[r2SCAN+rVV10] isolated Co adatom on Ag(111) under 1.5% biaxial compressive strain (remark: not checked against measurements): lowest hopping diffusion barrier = 0.052 eV